Sc₆As₂P₃Te (C2/m, #12) was studied in r2SCAN, where its reflectivity (450 nm) equals 38 %, its reflectivity (550 nm) equals 40 %, its reflectivity (633 nm) equals 39 % and its reflectivity (650 nm) equals 39 %. Within r2SCAN+rVV10, TlCuHgS₂ (P2/c, #13) is found to have a hull distance of 71 meV per atom, an energy of cohesion of 2.92 eV per atom, a theoretical density of 7.35 g/cm³ and a DFT+SOC formation energy of -0.218 eV per atom. Ti₃CoC (Cmcm, #63) was studied in r2SCAN, where its resistivity × MFP, worst axis equals 42.0 ×10⁻¹⁶ Ω m². ScTaB3 (Cmcm) was studied in r2SCAN, where its avg. Im ε_inter for λ from 800 to 2500 nm equals 17. Within r2SCAN, RbLa(NH₂)₄ (C2/c, #15) is found to have a magnitude of CQ(La) of 20.4 MHz and a highest zero-field quadrupole resonance frequency of the La nuclei of 3.92 MHz. Within r2SCAN, AgGa₃Al₄ (Imm2, #44) is found to have a resistivity × MFP, worst axis of 9.33 ×10⁻¹⁶ Ω m². Cs3NaGe4 (Cmcm) was studied in r2SCAN + SOC, where its spin splitting of the valence band equals 0.00 meV, its valence-band linear Rashba/Dresselhaus spin-splitting coefficient equals 0.00 eV Å, its energy separation of the spin-split conduction bands equals 0.00 meV and its spin-splitting strength α in the conduction band equals 0.00 eV Å. Within r2SCAN+rVV10, C₈H₆N₂O₂ (P1̄, #2) is found to have a splitting of the top two valence bands of 0.05 eV. Ca₃ZrTa₃N₈ (R3̄m, #166) was studied in r2SCAN, where its Zr 4d orbital occupancy per atom equals 2.1, its DOS-weighted average of E − EF over occupied Zr 4d states equals -4.54 eV, its Ta 5d orbital occupancy per atom equals 2.7, its DOS-weighted average of E − EF over occupied Ta 5d states equals -4.95 eV, its N 2p orbital occupancy per atom equals 4.3 and its DOS-weighted average of E − EF over occupied N 2p states equals -4.11 eV. InTaSe2 (P-6m2) was studied in r2SCAN, where its resistivity × MFP, worst axis equals 33.2 ×10⁻¹⁶ Ω m². Within r2SCAN, NiZr₂Se₄ (C2/m, #12) is found to have a volume of 20.9 A^3/atom. SrYRh₆B₄ (Pmmm, #47) was studied in r2SCAN, where its mean Bader charge on strontium atoms equals 1.32 e, its mean Bader charge on yttrium atoms equals 1.64 e, its mean Bader charge on rhodium atoms equals -0.44 e and its mean Bader charge on boron atoms equals -0.08 e. CeUVO₆ (P3̄1c, #163) was studied in r2SCAN+U, where its nearest-neighbour bond length d(V–O) equals 2.02 angstrom, its nearest-neighbour bond length d(U–O) equals 2.09 angstrom and its nearest-neighbour bond length d(Ce–O) equals 2.42 angstrom. Ca₂In₃Ge₂ (Cmmm, #65) was studied in r2SCAN, where its EFG tensor eigenvalue Vzz for Ca equals -1.10 ×10²¹ V/m², its electric field gradient asymmetry η at the calcium nucleus equals 0.76, its magnitude of CQ(Ca) equals 1.08 MHz, its highest zero-field quadrupole resonance frequency of the Ca nuclei equals 0.218 MHz, its EFG tensor eigenvalue Vzz for Ge equals -12.1 ×10²¹ V/m² and its electric field gradient asymmetry η at the germanium nucleus equals 0.39. Within r2SCAN, Hf₂AlSn₃ (Amm2, #38) is found to have a Hf-5d N(EF) per eV per Hf atom of 0.52, an Al-3p N(EF) per eV per Al atom of 0.14, a Sn-5s N(EF) per eV per Sn atom of 0.015 and a Sn-5p N(EF) per eV per Sn atom of 0.11. CoMnGaO₄ (P4₁22, #91) was studied in r2SCAN+U, where its electron density-of-states effective mass equals 4.0 m_e, its 300 K effective density of conduction-band states NC equals 2e+20 per cm³, its ΔE to next CB (same spin) equals 0.00 eV, its hole effective mass equals 6.5 m_e, its hole DOS effective mass equals 7.4 m_e and its VB effective density of states at 300 K equals 5.1e+20 per cm³. Ca₃Cu₄Sn₄ (Immm, #71) was studied in r2SCAN, where its volume equals 21.4 A^3/atom. ZnRh₂Se₄ (Fd3̄m, #227) was studied in r2SCAN, where its first-order pressure coefficient of the electronic gap equals 9.6 meV/GPa, its calculated derivative of the band gap with respect to ln V equals -0.92 eV, its calculated derivative of the smallest direct gap with respect to ln V equals -0.77 eV and its bulk modulus equals 95.2 GPa. Within r2SCAN+rVV10, C₁₁H₁₂O₆ (P1̄, #2) is found to have a splitting of the top two valence bands of 0.06 eV. Within r2SCAN, HfSiP (P4/nmm, #129) is found to have an interband imaginary permittivity ε″ at 3 eV of 17 and an interband imaginary permittivity ε″ at 5 eV of 16. Within r2SCAN+U+rVV10, Tl₄CrI₆ (Cccm, #66) is found to have a largest on-site spin moment (sphere-integrated) of 3.73 μ_B and an E(best non-AM order) − E(best AM order) of -1.3 meV per magnetic atom. Within r2SCAN, La₃Ag₂Sn₄ (C2/m, #12) is found to have an average atomic basin volume of lanthanum from Bader analysis of 24.8 Å3, an average atomic basin volume of silver from Bader analysis of 23.6 Å3 and an average atomic basin volume of tin from Bader analysis of 31.7 Å3. Within r2SCAN+U, SrCoTaO₅ (C2/c, #15) (remark: elastically unstable) is found to have a C44 of 18.2 GPa, a C55 of 80.9 GPa, a C66 of 19.2 GPa, a C15 of 50.7 GPa, a C25 of 12.8 GPa and a C35 of -13.1 GPa. Y₂Ni₇Al₁₂ (P6̄, #174) was studied in r2SCAN, where its real part ε1 of the complex permittivity for 633 nm light equals 1.1 and its imaginary dielectric function ε2(633 nm) equals 19. Within r2SCAN, La₅MgAl₄ (P4/mmm, #123) is found to have a total magnetic moment per atom of 0.03 μB/atom. Within r2SCAN, Hf₂NiPd₃Al₂ (P3m1, #156) is found to have a volume-specific absorption cross-section σ_abs/V of a small sphere in H₂O (400–700 nm) of 14 μm²/μm³ and a volume-specific absorption cross-section σ_abs/V of a small sphere in H₂O (700–1350 nm) of 8.1 μm²/μm³. Within r2SCAN, Ni5Pt (Cm) is found to have a Ni-3d N(EF) per eV per Ni atom of 1.19 and a Pt-5d N(EF) per eV per Pt atom of 0.58. C15H10ClN3O5 (P-1) was studied in r2SCAN+rVV10, where its mean Bader charge on carbon atoms equals 0.30 e, its mean Bader charge on hydrogen atoms equals 0.15 e, its mean Bader charge on oxygen atoms equals -0.89 e, its mean Bader charge on nitrogen atoms equals -0.43 e and its mean Bader charge on chlorine atoms equals -0.21 e. Within r2SCAN, In₂Ga₁₇ (R3̄m, #166) is found to have an EFG tensor eigenvalue Vzz for In of -0.33 ×10²¹ V/m², an electric field gradient asymmetry η at the indium nucleus of 0.00, a magnitude of CQ(In) of 6.10 MHz and a highest zero-field quadrupole resonance frequency of the In nuclei of 1.02 MHz. Within r2SCAN+U, SrMo4O12 (Im-3m) is found to have a ΔEf of -2.11 eV per atom. FeSn₂F₆ (P1̄, #2) was studied in r2SCAN+U+rVV10, where its K/G equals 1.79, its longitudinal acoustic velocity equals 3.21 km/s, its shear wave velocity equals 1.81 km/s, its mean sound velocity vm equals 2.02 km/s, its characteristic Debye temperature Θ equals 246 K and its theoretical minimum κL equals 0.64 W m-1 K-1. Within r2SCAN+U, CaFe2O4-type NaMn₂O₄ is found to have a C44 of 69.4 GPa, a C55 of 55.2 GPa and a C66 of 72.4 GPa.